Relaxed structures from a DFT study of N on O's site in amorphous Ga-Zn oxide (Ga:Zn = 1:2)

They can include metastable forms and reference structures, such as a clean host or a free molecule. Learned potentials proposed many of the starting structures, and made any amorphous part.

A periodic cell (Ga24NO83Zn48, charge +1), relaxed in r2SCAN:
156
Lattice="12.67 0 0 0 12.67 0 0 0 12.67" pbc="T T T"
Ga 0.478 9.117 0.018
Zn 3.354 10.707 0.124
O 6.663 11.741 0.116
O 8.655 10.062 0.274
O 6.582 7.989 0.62
O 11.829 10.343 0.564
Zn 5.76 0.66 0.733
Zn 7.091 6.121 0.945
O 4.005 12.388 0.868
Zn 8.829 3.832 1.026
O 11.989 0.996 1.105
Zn 10.252 9.338 1.096
Zn 6.861 10.114 1.129
Ga 10.14 0.753 1.201
Zn 1.007 6.044 1.226
Ga 10.286 6.262 1.298
O 1.169 7.996 1.399
Zn 4.314 5.656 1.601
O 8.969 2.08 1.698
O 3.072 10.097 1.945
Zn 12.165 11.788 1.889
O 2.576 5.282 2.145
O 8.726 5.591 2.102
O 11.913 5.775 2.164
O 6.178 1.149 2.523
O 10.257 12.101 2.494
O 5.898 6.106 2.572
O 10.406 7.99 2.556
Zn 4.405 11.322 2.57
Ga 2.241 8.758 2.751
O 5.952 10.035 2.792
Zn 5.657 8.041 3.038
Ga 7.75 1.844 3.1
O 0.783 11.507 3.2
Zn 12.162 7.5 3.377
Zn 7.39 5.232 3.536
Zn 11.988 4.472 3.64
O 3.718 7.946 3.589
Ga 2.682 4.473 3.74
Zn 2.04 0.015 3.881
Zn 4.931 1.63 3.891
O 7.201 3.375 3.941
Zn 9.181 8.019 3.968
O 0.856 8.738 4.022
O 3.911 12.525 3.994
O 3.644 2.991 4.136
Ga 9.923 12.059 4.302
O 8.573 0.853 4.405
O 1.015 3.913 4.42
O 7.323 8.174 4.391
Zn 6.939 10.216 4.438
O 10.475 3.769 4.53
Ga 0.277 10.421 4.591
O 11.134 10.445 4.655
O 12.076 6.26 4.987
O 8.651 10.821 5.035
Zn 10.184 2.095 5.289
O 2.91 5.593 5.259
Ga 3.62 7.354 5.31
O 1.291 0.959 5.359
O 8.1 5.626 5.42
Zn 2.217 2.554 5.473
O 10.835 0.361 5.617
Zn 10.071 5.287 5.589
O 5.315 6.703 5.727
O 5.667 1.132 5.844
Zn 7.493 3.688 5.822
Zn 0.975 5.363 5.806
O 9.924 8.071 5.801
Zn 4.49 12.09 5.799
Ga 7.074 7.136 5.942
O 5.697 10.582 5.878
Ga 9.943 9.889 5.988
Zn 7.618 0.748 6.127
O 1.144 10.915 6.137
Zn 4.569 5.058 6.522
Zn 11.684 7.441 6.476
O 8.727 2.453 6.734
O 2.672 8.069 6.665
Ga 1.504 12.618 6.863
O 5.946 3.788 6.967
O 3.209 2.876 7.102
Ga 4.899 2.15 7.193
O 3.322 12.56 7.272
O 10.662 5.805 7.38
Zn 1.725 9.564 7.358
Zn 11.176 12.432 7.395
Ga 6.543 10.639 7.462
O 10.504 10.554 7.6
O 7.705 12.092 7.563
O 0.039 8.426 7.741
O 0.925 5.141 7.754
N 7.512 7.607 7.762
O 7.791 9.124 7.761
O 3.692 5.643 8.114
Zn 2.144 6.869 8.058
O 0.254 0.213 8.185
O 11.408 3.092 8.318
Zn 9.296 6.76 8.285
Ga 9.633 2.599 8.367
Ga 11.876 4.853 8.448
Zn 2.553 4.018 8.471
Ga 11.559 9.464 8.715
O 10.042 0.809 8.79
O 5.7 1.926 8.832
Zn 6.702 3.632 8.855
O 5.47 10.709 8.897
Zn 3.756 11.682 8.946
O 2.323 10.305 9.079
Ga 8.492 12.566 9.156
O 10.168 8.322 9.303
Ga 8.697 9.423 9.423
Zn 12.217 1.488 9.491
O 8.52 3.455 9.513
Ga 6.843 6.856 9.618
O 5.955 5.056 9.929
Ga 4.108 5.834 9.937
O 2.449 7.109 10.008
O 11.775 5.649 10.097
O 8.567 6.292 10.073
O 5.146 7.441 10.091
O 11.966 10.419 10.142
O 8.946 11.044 10.166
Zn 1.043 11.273 10.199
O 3.131 4.236 10.298
Zn 5.554 9.504 10.305
Ga 5.67 1.007 10.419
O 4.093 0.054 10.529
O 7.417 0.405 10.547
O 7.377 8.679 10.463
Zn 2.711 8.966 10.516
Zn 0.879 6.442 10.85
Zn 10.774 7.229 10.907
O 12.363 2.659 11.038
Zn 8.726 4.651 11.05
O 0.147 0.065 11.077
Zn 11.252 11.532 11.523
O 12.492 7.861 11.572
Zn 11.79 4.341 11.666
O 4.297 9.336 11.732
Zn 2.143 3.728 11.8
Zn 5.648 4.036 11.751
O 1.73 10.146 11.819
O 5.334 2.088 11.948
Ga 8.227 11.732 11.87
Zn 3.419 0.927 12.119
Zn 4.995 7.587 12.167
Zn 8.178 8.284 12.178
O 9.806 12.624 12.249
Ga 0.303 1.438 12.289
O 0.88 5.084 12.262
O 4.602 5.69 12.39
O 7.382 4.524 12.536
O 2.005 2.044 12.636
O 10.18 4.763 12.586
O 9.892 7.533 12.638

A periodic cell (Ga24NO83Zn48, charge +1), relaxed in HSE06:
156
Lattice="12.67 0 0 0 12.67 0 0 0 12.67" pbc="T T T"
Ga 0.489 9.115 0.032
Zn 3.368 10.681 0.128
O 6.688 11.742 0.13
O 8.667 10.055 0.265
O 6.598 7.973 0.602
O 11.839 10.338 0.574
Zn 5.773 0.654 0.735
O 4.021 12.371 0.857
Zn 8.837 3.831 1.018
Zn 7.089 6.108 0.955
O 11.985 1 1.091
Zn 10.26 9.328 1.091
Zn 6.877 10.105 1.126
Ga 10.139 0.759 1.197
Zn 1.011 6.034 1.24
Ga 10.287 6.256 1.296
O 1.181 7.99 1.4
Zn 4.321 5.637 1.606
O 8.973 2.081 1.701
O 3.082 10.078 1.946
Zn 12.164 11.798 1.895
O 8.731 5.588 2.096
O 2.584 5.279 2.159
O 11.91 5.776 2.167
O 6.179 1.181 2.516
O 10.263 12.119 2.494
O 5.899 6.109 2.58
O 10.396 7.989 2.559
Zn 4.404 11.312 2.569
Ga 2.242 8.752 2.754
O 5.964 10.03 2.786
Ga 7.752 1.851 3.099
Zn 5.652 8.041 3.061
O 0.795 11.51 3.191
Zn 12.15 7.501 3.382
Zn 7.402 5.237 3.538
Zn 11.989 4.468 3.641
O 3.712 7.952 3.608
Ga 2.678 4.467 3.747
Zn 2.035 0.038 3.87
Zn 4.921 1.62 3.887
O 7.22 3.382 3.941
Zn 9.181 8.041 3.979
O 0.85 8.747 4.008
O 3.907 12.518 3.987
O 3.628 2.981 4.126
Ga 9.921 12.069 4.295
O 8.561 0.853 4.403
O 1.016 3.919 4.426
O 7.319 8.175 4.402
Zn 6.937 10.216 4.444
O 10.482 3.776 4.541
Ga 0.288 10.431 4.581
O 11.15 10.463 4.65
O 12.077 6.267 4.994
O 8.667 10.811 5.006
Zn 10.163 2.1 5.287
O 2.916 5.59 5.257
Ga 3.615 7.352 5.32
O 1.295 0.96 5.358
O 8.101 5.637 5.427
Zn 2.215 2.556 5.48
O 10.825 0.368 5.606
Zn 10.077 5.293 5.594
O 5.312 6.721 5.745
O 5.658 1.137 5.848
Zn 7.491 3.696 5.821
Zn 0.976 5.368 5.804
O 9.93 8.096 5.801
Zn 4.482 12.093 5.796
Ga 7.073 7.141 5.949
O 5.701 10.592 5.88
Ga 9.963 9.911 5.976
Zn 7.609 0.751 6.13
O 1.146 10.915 6.128
Zn 4.577 5.069 6.525
Zn 11.675 7.446 6.484
O 8.722 2.459 6.737
O 2.653 8.057 6.665
Ga 1.498 12.615 6.856
O 5.944 3.789 6.964
O 3.208 2.861 7.111
Ga 4.901 2.158 7.193
O 3.308 12.544 7.266
O 10.661 5.812 7.387
Zn 1.711 9.562 7.356
Zn 11.166 12.452 7.389
Ga 6.535 10.635 7.464
O 10.496 10.569 7.592
O 7.694 12.084 7.563
O 0.015 8.454 7.74
O 0.919 5.141 7.753
N 7.505 7.626 7.763
O 7.765 9.108 7.777
O 3.696 5.63 8.118
Zn 2.16 6.858 8.067
O 0.246 0.237 8.163
O 11.393 3.104 8.334
Zn 9.293 6.767 8.294
Ga 9.626 2.598 8.371
Ga 11.874 4.859 8.45
Zn 2.551 4.014 8.471
Ga 11.539 9.484 8.712
O 10.019 0.811 8.783
O 5.699 1.923 8.828
Zn 6.698 3.626 8.856
O 5.457 10.693 8.887
Zn 3.749 11.677 8.943
O 2.313 10.302 9.082
Ga 8.479 12.56 9.152
O 10.159 8.334 9.308
Ga 8.681 9.416 9.426
Zn 12.231 1.496 9.488
O 8.516 3.451 9.512
Ga 6.839 6.851 9.605
O 5.95 5.05 9.926
Ga 4.11 5.82 9.936
O 2.455 7.101 10.011
O 11.781 5.652 10.097
O 8.551 6.287 10.062
O 5.148 7.425 10.083
O 11.946 10.426 10.141
O 8.921 11.038 10.158
Zn 1.033 11.248 10.223
O 3.121 4.238 10.3
Zn 5.555 9.487 10.291
Ga 5.664 1.007 10.413
O 4.087 0.067 10.514
O 7.405 0.394 10.539
O 7.373 8.668 10.463
Zn 2.709 8.962 10.513
Zn 0.887 6.439 10.861
Zn 10.803 7.248 10.907
O 12.394 2.664 11.038
Zn 8.717 4.654 11.046
O 0.148 0.068 11.075
Zn 11.263 11.538 11.54
O 12.515 7.874 11.569
Zn 11.797 4.342 11.662
O 4.297 9.319 11.718
Zn 2.129 3.72 11.797
Zn 5.654 4.032 11.756
O 1.733 10.14 11.828
O 5.338 2.079 11.944
Ga 8.231 11.73 11.865
Zn 3.436 0.926 12.127
Zn 5.015 7.576 12.154
Zn 8.191 8.281 12.173
Ga 0.311 1.435 12.286
O 0.882 5.085 12.271
O 9.801 12.623 12.252
O 4.614 5.682 12.402
O 7.386 4.516 12.536
O 2.009 2.033 12.635
O 10.186 4.758 12.584
O 9.906 7.525 12.636

A periodic cell (Ga24NO83Zn48, net moment 1 μB), relaxed in r2SCAN:
156
Lattice="12.67 0 0 0 12.67 0 0 0 12.67" pbc="T T T"
Ga 0.506 9.143 0.042
O 8.672 9.935 0.052
Zn 3.405 10.675 0.111
O 6.717 11.669 0.123
O 6.697 7.939 0.377
O 11.813 10.327 0.55
Zn 5.823 0.597 0.693
O 4.062 12.354 0.826
Zn 7.147 6.142 0.899
Zn 10.22 9.285 1.008
Zn 6.892 9.933 0.982
O 11.953 0.951 1.094
Zn 8.84 3.814 1.069
Ga 10.101 0.693 1.189
Zn 1.026 6.079 1.24
Ga 10.309 6.261 1.295
O 1.159 8.034 1.443
Zn 4.321 5.695 1.511
O 8.955 2.042 1.67
Zn 12.116 11.741 1.894
O 3.007 10.166 1.96
O 8.74 5.593 2.07
O 2.613 5.399 2.18
O 11.93 5.799 2.174
O 6.173 1.132 2.494
O 5.894 6.178 2.503
O 10.386 8.006 2.547
Zn 4.455 11.307 2.533
O 10.215 12.058 2.499
O 5.974 9.972 2.685
Ga 2.198 8.831 2.806
Ga 7.733 1.848 3.073
Zn 5.635 8.034 3.168
O 0.667 11.473 3.263
Zn 12.133 7.525 3.384
Zn 7.374 5.265 3.474
Zn 12.007 4.499 3.643
O 3.691 8.06 3.656
Zn 4.901 1.659 3.824
Ga 2.718 4.564 3.762
Zn 2.017 12.59 3.849
O 7.177 3.4 3.877
O 3.891 12.541 3.923
Zn 9.213 8.11 3.997
O 3.659 3.056 4.09
O 0.806 8.758 4.073
Ga 9.923 12.021 4.327
O 8.606 0.923 4.386
O 1.044 3.979 4.416
O 7.332 8.213 4.438
Zn 6.891 10.258 4.367
O 10.499 3.8 4.521
Ga 0.122 10.41 4.667
O 10.985 10.387 4.763
O 12.038 6.296 5.012
O 8.552 10.923 5.026
Zn 10.195 2.11 5.235
O 1.317 0.957 5.304
O 8.134 5.639 5.293
O 2.912 5.665 5.292
Zn 2.23 2.561 5.398
Ga 3.617 7.422 5.355
O 10.856 0.384 5.586
Zn 10.084 5.323 5.594
O 5.34 6.777 5.674
O 5.636 1.212 5.772
Zn 7.515 3.751 5.759
Zn 0.965 5.429 5.803
O 9.84 8.081 5.846
O 5.691 10.705 5.806
Zn 4.461 12.161 5.752
Ga 7.139 7.12 5.971
Zn 7.604 0.874 6.058
Ga 9.615 9.899 6.176
O 1.081 10.931 6.153
Zn 11.597 7.502 6.49
Zn 4.649 5.175 6.567
O 8.771 2.563 6.698
O 2.724 8.118 6.749
Ga 1.489 12.645 6.833
O 5.977 3.831 6.935
Ga 4.905 2.21 7.147
O 3.196 2.874 7.052
O 3.298 12.562 7.237
O 10.664 5.803 7.419
Zn 1.685 9.585 7.365
O 8.025 9.567 7.442
Ga 6.622 10.801 7.36
Zn 11.189 12.467 7.37
O 10.564 10.616 7.607
O 7.611 12.379 7.566
O 0.953 5.181 7.746
O 0.029 8.422 7.745
N 7.486 6.878 7.818
Zn 2.187 6.87 8.089
O 0.259 0.266 8.163
O 3.723 5.625 8.159
Ga 9.669 2.67 8.329
O 11.457 3.126 8.352
Zn 2.556 4.006 8.422
Ga 11.92 4.889 8.453
Zn 9.309 6.643 8.475
Ga 11.548 9.478 8.702
O 10.057 0.885 8.785
O 5.675 1.974 8.806
Zn 6.732 3.637 8.817
O 5.484 10.719 8.772
Zn 3.774 11.667 8.888
O 2.313 10.316 9.085
Ga 8.494 12.649 9.143
Ga 8.649 9.492 9.176
O 10.133 8.33 9.272
Zn 12.229 1.52 9.487
O 8.571 3.593 9.457
Ga 6.796 6.699 9.617
O 5.921 4.947 9.989
Ga 4.069 5.771 10.023
O 2.462 7.099 10.037
O 11.793 5.665 10.117
O 5.135 7.375 10.068
Zn 5.527 9.454 10.138
O 8.933 11.073 10.065
O 7.343 8.703 10.185
O 11.986 10.353 10.174
Zn 1.038 11.273 10.209
O 3.01 4.206 10.276
Ga 5.66 1.01 10.37
O 8.508 6.394 10.394
O 4.089 0.054 10.476
O 7.41 0.438 10.55
Zn 2.692 8.97 10.514
Zn 0.927 6.391 10.889
Zn 10.886 7.326 10.89
O 0.087 0.064 11.036
O 12.493 2.691 11.054
Zn 8.734 4.632 11.116
Zn 11.216 11.493 11.492
O 12.6 7.871 11.572
Zn 2.009 3.614 11.738
Zn 11.79 4.34 11.677
O 4.327 9.34 11.658
Zn 5.659 3.976 11.775
Zn 8.271 8.13 11.833
O 1.751 10.173 11.832
Ga 8.228 11.648 11.793
O 5.324 2.045 11.938
Zn 3.449 0.902 12.103
Zn 5.032 7.586 12.091
O 9.783 12.574 12.232
Ga 0.293 1.38 12.298
O 0.879 5.063 12.313
O 4.546 5.68 12.297
O 7.365 4.464 12.589
O 10.191 4.71 12.613
O 9.989 7.513 12.622
O 2.001 1.958 12.66

A periodic cell (Ga24NO83Zn48, net moment 1 μB), relaxed in HSE06:
156
Lattice="12.67 0 0 0 12.67 0 0 0 12.67" pbc="T T T"
Ga 0.512 9.137 0.048
O 8.679 9.936 0.055
Zn 3.413 10.654 0.109
O 6.734 11.67 0.126
O 6.705 7.93 0.369
O 11.825 10.32 0.561
Zn 5.83 0.591 0.695
O 4.071 12.34 0.815
Zn 7.144 6.134 0.904
Zn 10.227 9.277 1.004
Zn 6.9 9.935 0.984
O 11.955 0.955 1.086
Zn 8.848 3.811 1.057
Ga 10.106 0.699 1.192
Zn 1.028 6.068 1.251
Ga 10.307 6.256 1.291
O 1.171 8.026 1.438
Zn 4.326 5.674 1.523
O 8.963 2.043 1.678
Zn 12.12 11.75 1.898
O 3.017 10.144 1.954
O 8.744 5.588 2.061
O 2.616 5.375 2.182
O 11.924 5.798 2.173
O 6.175 1.153 2.487
O 5.898 6.177 2.506
O 10.376 8.004 2.549
Zn 4.443 11.301 2.532
O 10.226 12.074 2.505
O 5.979 9.97 2.685
Ga 2.196 8.824 2.803
Ga 7.735 1.849 3.074
Zn 5.63 8.036 3.171
O 0.681 11.474 3.257
Zn 12.12 7.524 3.389
Zn 7.388 5.263 3.471
Zn 12.005 4.493 3.641
O 3.683 8.054 3.66
Zn 4.893 1.648 3.821
Ga 2.708 4.55 3.763
O 7.19 3.401 3.876
O 3.883 12.535 3.921
Zn 2.006 12.618 3.851
Zn 9.211 8.136 4.006
O 3.64 3.041 4.078
O 0.799 8.766 4.054
Ga 9.929 12.02 4.327
O 8.594 0.917 4.386
O 1.04 3.979 4.42
O 7.326 8.213 4.443
Zn 6.885 10.255 4.377
O 10.504 3.804 4.529
Ga 0.131 10.417 4.659
O 10.998 10.398 4.77
O 12.04 6.302 5.017
O 8.566 10.905 5.004
Zn 10.174 2.112 5.232
O 1.315 0.963 5.314
O 8.132 5.645 5.294
O 2.915 5.657 5.282
Zn 2.229 2.564 5.41
Ga 3.611 7.414 5.353
O 10.847 0.389 5.579
Zn 10.087 5.327 5.596
O 5.333 6.787 5.688
O 5.628 1.218 5.777
Zn 7.512 3.757 5.756
Zn 0.965 5.429 5.8
O 9.843 8.099 5.848
O 5.697 10.719 5.812
Zn 4.455 12.165 5.752
Ga 7.133 7.118 5.964
Zn 7.595 0.875 6.062
O 1.084 10.932 6.146
Ga 9.617 9.911 6.181
Zn 11.591 7.506 6.496
Zn 4.65 5.177 6.567
O 8.766 2.567 6.7
O 2.7 8.102 6.735
Ga 1.484 12.641 6.833
O 5.975 3.833 6.933
Ga 4.908 2.217 7.149
O 3.2 2.868 7.062
O 3.286 12.552 7.234
O 10.664 5.806 7.423
Zn 1.677 9.582 7.362
O 8.025 9.579 7.445
Ga 6.621 10.804 7.365
Zn 11.181 12.48 7.365
O 10.556 10.627 7.61
O 7.606 12.378 7.571
O 0.948 5.179 7.744
O 0.01 8.446 7.745
N 7.481 6.878 7.812
O 0.251 0.282 8.149
Zn 2.201 6.862 8.093
O 3.726 5.616 8.159
Ga 9.663 2.67 8.33
O 11.444 3.135 8.358
Zn 2.555 4.006 8.426
Ga 11.918 4.891 8.451
Zn 9.312 6.649 8.484
Ga 11.535 9.494 8.704
O 10.04 0.891 8.783
O 5.676 1.974 8.803
Zn 6.73 3.633 8.818
O 5.476 10.708 8.763
Zn 3.771 11.665 8.887
O 2.309 10.314 9.084
Ga 8.485 12.65 9.145
Ga 8.643 9.496 9.174
O 10.129 8.342 9.278
Zn 12.227 1.52 9.488
O 8.569 3.59 9.454
Ga 6.8 6.694 9.616
O 5.924 4.947 9.987
Ga 4.076 5.764 10.016
O 2.469 7.092 10.036
O 11.798 5.666 10.111
O 5.141 7.362 10.063
Zn 5.535 9.443 10.128
O 8.912 11.074 10.064
O 7.347 8.695 10.177
O 11.972 10.362 10.175
Zn 1.033 11.252 10.227
O 3.015 4.209 10.28
Ga 5.657 1.014 10.367
O 8.506 6.391 10.385
O 4.085 0.07 10.464
O 7.403 0.439 10.547
Zn 2.695 8.967 10.508
Zn 0.928 6.396 10.891
Zn 10.898 7.332 10.891
O 0.098 0.065 11.042
O 12.484 2.685 11.057
Zn 8.73 4.633 11.113
Zn 11.234 11.501 11.513
O 12.608 7.879 11.569
O 4.33 9.329 11.643
Zn 11.799 4.343 11.671
Zn 2.021 3.627 11.753
Zn 5.663 3.977 11.779
Zn 8.274 8.139 11.833
O 1.752 10.161 11.836
Ga 8.236 11.648 11.795
O 5.326 2.042 11.936
Zn 3.462 0.905 12.11
Zn 5.045 7.578 12.08
O 9.784 12.573 12.242
Ga 0.299 1.385 12.295
O 0.882 5.069 12.313
O 4.559 5.675 12.313
O 7.371 4.458 12.585
O 10.198 4.709 12.609
O 9.993 7.507 12.621
O 2.003 1.96 12.652

A periodic cell (Ga24NO83Zn48, charge -1), relaxed in r2SCAN:
156
Lattice="12.67 0 0 0 12.67 0 0 0 12.67" pbc="T T T"
Ga 0.497 9.103 0.039
O 8.669 9.935 0.051
Zn 3.374 10.662 0.131
O 6.724 11.672 0.134
O 6.705 7.943 0.379
O 11.818 10.311 0.543
Zn 5.818 0.592 0.703
O 4.055 12.342 0.825
Zn 7.157 6.15 0.904
Zn 10.222 9.273 0.984
Zn 6.89 9.932 0.994
O 11.943 0.937 1.085
Zn 8.851 3.82 1.091
Ga 10.088 0.684 1.177
Zn 1.047 6.05 1.215
Ga 10.322 6.259 1.276
O 1.189 8.005 1.434
Zn 4.322 5.686 1.522
O 8.951 2.037 1.665
Zn 12.105 11.725 1.883
O 2.953 10.19 1.987
O 2.611 5.323 2.136
O 8.753 5.603 2.06
O 11.944 5.781 2.155
O 6.165 1.182 2.488
O 5.896 6.186 2.494
O 10.415 8 2.52
Zn 4.438 11.298 2.543
O 10.197 12.048 2.485
O 5.957 9.983 2.684
Ga 2.217 8.8 2.823
Ga 7.73 1.878 3.082
Zn 5.651 8.024 3.254
O 0.619 11.491 3.286
Zn 12.149 7.496 3.367
Zn 7.37 5.3 3.478
Zn 12.016 4.44 3.582
O 3.709 8.067 3.679
Zn 4.884 1.686 3.824
Ga 2.686 4.576 3.775
Zn 2.004 12.58 3.848
O 7.209 3.431 3.896
O 3.88 12.558 3.912
Zn 9.263 8.148 3.975
O 3.608 3.047 4.071
O 0.792 8.75 4.054
Ga 9.908 12.018 4.312
O 8.601 0.935 4.383
O 1.008 3.952 4.42
O 7.387 8.274 4.407
Zn 6.877 10.288 4.361
O 10.506 3.757 4.458
O 10.937 10.337 4.73
Ga 0.082 10.385 4.659
O 11.948 6.311 5.002
O 8.528 10.968 5.034
Zn 10.205 2.092 5.223
O 8.212 5.704 5.22
O 2.732 5.781 5.18
O 1.307 0.943 5.305
Zn 2.219 2.559 5.409
Ga 3.667 7.351 5.382
Zn 10.125 5.308 5.517
O 10.864 0.359 5.566
O 5.436 6.88 5.645
O 5.623 1.26 5.771
Zn 7.577 3.839 5.774
Zn 0.902 5.473 5.769
O 5.69 10.763 5.797
Zn 4.449 12.213 5.753
O 9.736 8.087 5.881
Ga 7.306 7.229 6.008
Zn 7.587 0.922 6.057
Ga 9.566 9.923 6.18
O 1.003 10.899 6.165
Zn 11.502 7.49 6.52
O 8.814 2.584 6.689
O 2.808 8.129 6.782
Ga 1.461 12.613 6.821
O 6.075 3.847 6.984
Ga 4.939 2.334 7.127
O 3.159 2.744 7.092
Zn 5.476 5.695 7.226
O 3.248 12.441 7.221
Zn 1.681 9.55 7.341
O 10.644 5.768 7.401
O 7.995 9.605 7.424
Ga 6.601 10.841 7.359
Zn 11.182 12.459 7.36
O 10.546 10.62 7.594
O 7.596 12.418 7.564
O 0.982 5.214 7.724
O 12.665 8.42 7.709
N 7.293 6.587 7.788
Zn 2.274 6.847 8.076
O 0.244 0.246 8.162
O 3.845 5.639 8.188
Ga 9.704 2.676 8.323
O 11.494 3.124 8.328
Zn 2.653 4.045 8.334
Ga 11.946 4.896 8.424
Zn 9.15 6.46 8.399
Ga 11.511 9.455 8.68
O 10.061 0.883 8.779
O 5.679 1.999 8.807
O 5.481 10.729 8.783
Zn 6.796 3.634 8.871
Zn 3.749 11.644 8.892
Ga 8.631 9.463 9.147
O 2.295 10.278 9.086
Ga 8.495 12.649 9.136
O 10.093 8.284 9.197
Zn 12.24 1.513 9.469
O 8.634 3.581 9.496
Ga 6.811 6.758 9.61
O 5.935 4.933 10.045
O 2.462 7.081 10.041
O 8.917 11.057 10.044
O 11.79 5.649 10.095
Ga 4.079 5.755 10.102
O 5.134 7.379 10.104
Zn 5.513 9.461 10.148
O 2.983 4.208 10.235
O 7.332 8.72 10.196
O 11.955 10.32 10.161
Zn 1.016 11.229 10.199
Ga 5.651 1.012 10.349
O 8.517 6.408 10.414
O 4.083 0.048 10.465
O 7.402 0.43 10.544
Zn 2.697 8.948 10.514
Zn 10.839 7.307 10.83
Zn 0.906 6.387 10.863
O 0.086 0.029 11.035
O 12.461 2.661 11.047
Zn 8.733 4.646 11.139
Zn 11.205 11.471 11.48
O 12.557 7.841 11.575
Zn 1.999 3.595 11.694
Zn 11.785 4.33 11.652
O 4.32 9.346 11.677
Zn 5.676 3.956 11.784
Zn 8.271 8.13 11.83
O 1.737 10.14 11.832
Ga 8.217 11.638 11.776
O 5.319 2.029 11.939
Zn 3.449 0.887 12.097
Zn 5.035 7.593 12.113
O 9.778 12.562 12.218
Ga 0.283 1.356 12.285
O 0.873 5.044 12.284
O 4.518 5.686 12.292
O 1.99 1.944 12.628
O 7.368 4.458 12.614
O 10.202 4.702 12.617
O 9.991 7.508 12.604

A periodic cell (Ga24NO83Zn48, charge -1), relaxed in HSE06:
156
Lattice="12.67 0 0 0 12.67 0 0 0 12.67" pbc="T T T"
Ga 0.501 9.099 0.045
O 8.676 9.934 0.052
Zn 3.383 10.642 0.128
O 6.742 11.673 0.141
O 6.713 7.935 0.373
O 11.825 10.304 0.555
Zn 5.826 0.587 0.706
O 4.066 12.328 0.815
Zn 7.153 6.141 0.909
Zn 10.227 9.261 0.982
Zn 6.899 9.933 0.996
O 11.944 0.942 1.078
Zn 8.853 3.815 1.074
Ga 10.091 0.69 1.182
Zn 1.045 6.04 1.226
Ga 10.317 6.252 1.274
O 1.195 7.997 1.428
Zn 4.324 5.666 1.526
O 8.958 2.039 1.675
Zn 12.107 11.734 1.889
O 2.969 10.163 1.977
O 2.613 5.304 2.136
O 8.753 5.595 2.052
O 11.936 5.779 2.155
O 6.167 1.202 2.483
O 5.896 6.183 2.494
O 10.398 7.995 2.526
Zn 4.428 11.291 2.543
O 10.209 12.066 2.493
O 5.964 9.979 2.686
Ga 2.213 8.794 2.818
Ga 7.732 1.877 3.085
Zn 5.642 8.023 3.253
O 0.639 11.489 3.276
Zn 12.133 7.496 3.373
Zn 7.379 5.292 3.474
Zn 12.012 4.429 3.578
O 3.699 8.061 3.681
Zn 4.88 1.678 3.823
Ga 2.676 4.562 3.772
Zn 1.995 12.611 3.848
O 7.218 3.428 3.898
O 3.875 12.552 3.91
Zn 9.254 8.155 3.99
O 0.784 8.758 4.035
O 3.593 3.035 4.06
Ga 9.915 12.019 4.316
O 8.59 0.929 4.386
O 1.004 3.948 4.418
O 7.375 8.269 4.419
Zn 6.875 10.282 4.371
O 10.509 3.763 4.468
Ga 0.096 10.395 4.65
O 10.956 10.356 4.739
O 11.952 6.316 5.008
O 8.545 10.949 5.013
Zn 10.182 2.096 5.223
O 8.211 5.708 5.219
O 2.728 5.771 5.166
O 1.307 0.951 5.314
Zn 2.221 2.563 5.421
Ga 3.654 7.341 5.377
Zn 10.13 5.317 5.519
O 10.857 0.369 5.562
O 5.419 6.876 5.65
O 5.616 1.267 5.777
Zn 7.572 3.845 5.775
Zn 0.903 5.465 5.765
O 5.7 10.777 5.802
Zn 4.446 12.216 5.753
O 9.753 8.104 5.881
Ga 7.282 7.217 6.002
Zn 7.578 0.923 6.064
Ga 9.575 9.931 6.183
O 1.016 10.902 6.155
Zn 11.508 7.495 6.525
O 8.808 2.589 6.694
O 2.786 8.114 6.77
Ga 1.46 12.611 6.821
O 6.073 3.847 6.987
Ga 4.94 2.337 7.133
O 3.165 2.75 7.1
Zn 5.47 5.692 7.228
O 3.242 12.442 7.218
Zn 1.679 9.55 7.34
O 10.645 5.775 7.405
O 8.001 9.618 7.428
Ga 6.604 10.842 7.363
Zn 11.175 12.472 7.357
O 10.544 10.63 7.595
O 7.594 12.416 7.57
O 0.973 5.21 7.722
O 12.654 8.442 7.714
N 7.289 6.597 7.782
O 0.24 0.263 8.148
Zn 2.282 6.84 8.082
O 3.843 5.634 8.194
Ga 9.697 2.674 8.326
O 11.481 3.133 8.339
Zn 2.648 4.046 8.344
Ga 11.941 4.899 8.423
Zn 9.149 6.485 8.391
Ga 11.502 9.47 8.682
O 10.046 0.887 8.778
O 5.682 1.997 8.806
O 5.474 10.719 8.772
Zn 6.795 3.631 8.87
Zn 3.75 11.646 8.888
Ga 8.628 9.469 9.147
O 2.294 10.281 9.087
Ga 8.488 12.649 9.141
O 10.091 8.297 9.203
Zn 12.243 1.517 9.469
O 8.629 3.569 9.497
Ga 6.814 6.751 9.603
O 5.934 4.932 10.04
O 2.466 7.078 10.043
O 8.901 11.059 10.046
O 11.795 5.649 10.092
Ga 4.082 5.751 10.099
O 5.14 7.369 10.097
Zn 5.522 9.451 10.134
O 2.989 4.209 10.244
O 7.337 8.714 10.189
O 11.942 10.33 10.162
Zn 1.01 11.211 10.218
Ga 5.649 1.016 10.348
O 8.515 6.408 10.402
O 4.081 0.065 10.454
O 7.396 0.426 10.543
Zn 2.699 8.949 10.509
Zn 10.848 7.309 10.83
Zn 0.905 6.393 10.867
O 0.093 0.032 11.04
O 12.471 2.66 11.051
Zn 8.727 4.65 11.131
Zn 11.22 11.479 11.5
Zn 11.791 4.331 11.646
O 12.562 7.852 11.569
Zn 1.993 3.599 11.7
O 4.323 9.338 11.659
Zn 5.676 3.958 11.784
Zn 8.273 8.136 11.829
O 1.737 10.13 11.837
Ga 8.225 11.638 11.78
O 5.323 2.026 11.937
Zn 3.464 0.891 12.104
Zn 5.05 7.59 12.1
O 9.777 12.562 12.23
Ga 0.29 1.358 12.284
O 0.872 5.05 12.284
O 4.53 5.684 12.3
O 1.994 1.942 12.625
O 7.37 4.454 12.607
O 10.205 4.698 12.61
O 9.993 7.499 12.604
